When In₂GaSb₃ [No. 156] is calculated with DFT (r2SCAN), the volume per atom is 33.1 Å³ per atom. When AcSeCl [No. 216] is calculated with DFT (r2SCAN), the relative permittivity εr (electronic contribution, averaged over directions) is 4.553, the long-wavelength index of refraction (isotropic average) is 2.134 and the birefringence Δn (ne − no) is 0.000.